First-principles data

HSE03 gives SnAu$_8$ (I4/mmm) (on the lattice of Pt8Sn) a calculated E$_g$ of 0.00 eV.